Computed values

crystal & symmetry & case & theory & remark & result \\
\hline
free sheet of graphene & - & one impact of a neutral 25 eV Ar atom, incident along the normal, on a line that passes 1.10 Å from C at the top and 1.11 Å from C at the top, slab at 0 K, depths below the host's highest atom, negative above it & r2SCAN molecular dynamics & one trajectory, not a mean & increase in potential energy at t = 1.2 fs -0.02 eV; increase in potential energy at t = 7.1 fs 0.38 eV; increase in potential energy at t = 13.2 fs 3.32 eV; increase in potential energy at t = 20.2 fs 12.17 eV; increase in potential energy at t = 22 fs 13.87 eV; increase in potential energy at t = 48.9 fs 12.41 eV \\
otherwise H-covered Si(001)-2×1 & - & reaction Cl* + H* → HCl(g) (recombinative desorption; both atoms leave one Si atom) with both atoms from the first of two neighbouring top atoms that aren't dimerised (SiH-Cl and GeH-H), 2.36 nm² cell & rev-vdW-DF2//r2SCAN+rVV10 & r2SCAN+rVV10 missed its lab check on barriers & reaction barrier 2.43 eV; reverse activation barrier measured from the adsorbed final state 0.58 eV \\
Ca in place of Al at the 180° domain wall on (21-30) in wurtzite AlN & - & an IDB* with a kink every 2½ cells, whose step moves those kinks, charge -1, one defect per 82 Å² of wall & HSE06 on r2SCAN+rVV10 geometries & not checked against measurements; uncorrected for its images' field, which can attract the wall & energy barrier for the DW to step through the point defect, easy direction of motion 0.813 eV; activation energy of the single wall step that crosses the defect, taken in the harder direction 0.849 eV; ΔE_barrier for the DW to pass the defect, overall, easier direction 1.292 eV; highest overall energy barrier for domain-wall motion past the defect in the harder direction 1.328 eV \\
an antiparallel bilayer of ZrSe2 sliding from AbC AcB to AbC BaC stacking & - & at +4% biaxial strain, sites lettered from the bottom, anions in capitals & optB86b-vdW & not checked against measurements; sensitive to the choice of valence shells & formation energy of a shear domain wall within the FK model 0.597 eV/nm; tensile domain wall energy (Frenkel-Kontorova model) 0.896 eV/nm; tensile domain wall width (Frenkel-Kontorova model) 6.24 nm \\
O(2×1)/Mo(110) with threefold-hollow adsorption at θ_O = 0.5 & - & C atom (bonded to 2 H and 2 C) of intact adsorbed EtCOOH, adsorbed at a surface density of 0.89 × 10¹⁴ per cm² & PBEsol ΔSCF on r2SCAN+rVV10 geometries & its lab check passed, but had no case like this & C 1s core-level binding energy (CLBE, Fermi-level reference, aligned to one measured peak) 285.75 eV \\
a-Ta2O5 with an OH site density of 4.7 sites/nm² & - & tricarbonyl(trimethylenemethane)ruthenium adsorbed on a full inhibitor layer of acetic acid (bound by AcOH + OH* → C2H3O2* + H2O; 3.9 per nm²), 1.27 nm² periodic slab model & transition-state theory on rev-vdW-DF2//r2SCAN+rVV10 & not checked against measurements; one patch of a glass that a learned potential made; the slab has a lower form; with estimated vibrations & Arrhenius activation energy E_a,des for desorption of the intact molecule, T = 250 °C 0.54 eV; log10 k_des (k_des in s⁻¹) for desorption of the intact molecule at 150 °C 11.1; log10 k_des (k_des in s⁻¹) for desorption of the intact molecule at 250 °C 12.4 \\
Hf(CH3CH2NCH3)4···SiH3OH reactant complex on the gas-phase pathway to Hf(CH3CH2NCH3)3(OSiH3) + CH3CH2NHCH3 & - & singlet; second reactant: a molecular model of a lone silanol, in its smallest model; surface modeled: silica & PBE0-D3(BJ)//ωB97X-D3(BJ) & not checked against measurements & enthalpy minus the summed enthalpies of the isolated reactants, all at 298 K -61.8 kJ mol⁻¹ \\
amorphous InGaZnO4 cooled from the melt at 270 K/ps & - & O atom (bonded to 1 In, 2 Ga and 1 Zn at 1.90 to 2.27 Å), sample 7, generated by quenching, no defect introduced & r2SCAN with semicore states & such values missed their lab check; a learned potential made the glass; the sign means little, as η is near 1 & ¹⁷O quadrupolar coupling constant C_Q -2.14 MHz \\
the gas-phase dissociative electron attachment e⁻ + SiBrI3 → SiBrI2⁻ + I & - & - & r2SCAN-D4//ωB97X-D3(BJ) & not checked against measurements & thermodynamic threshold (T = 0 K) -0.30 eV \\
gaseous Ga(allyl)3 & - & name: tris(allyl)gallium & ωB97M-V//ωB97X-D3(BJ) & not checked against measurements & IE_v 8.28 eV; adiabatic IP 7.52 eV; electron affinity E(optimized neutral) − E(optimized anion) 0.49 eV; negative-ion vertical detachment energy 1.38 eV \\
SiH2N(CH3)2* → N(CH3)2* + SiH2* over Ni-terminated δ-Ni2Si (100) (b < a < c) & - & - & harmonic transition-state theory on RPBE//rev-vdW-DF2 & - & log10(k_f/s⁻¹) at 200 °C -3.2; log10(k_f/s⁻¹) at 300 °C -0.5; log10(k_f/s⁻¹) at 400 °C 1.5; log10 of the reverse rate constant in s⁻¹ at 300 °C, per site at unit coverages 6.8 \\
monoclinic HfO2 & P21/c & W on Hf's site, charge -2, spin 1, about C1 symmetry, nucleus: O with 2 Hf at 2.00 to 2.09 Å and 1 W at 2.03 Å, 2.03 Å from the atom with the most spin & hybrid DFT (HSE06) & this charge is never the stable one & ¹⁷O isotropic hyperfine coupling constant 3.12 MHz; A_dip(¹⁷O) (A∥ = A_iso + 2A_dip) 2.35 MHz; ¹⁷O NQCC -2.42 MHz; quadrupolar asymmetry parameter η_Q 0.69; spin density integrated over the atom's Voronoi cell 0.080 electrons; atomic s spin population ρ_s (PAW sphere) -0.001 electrons \\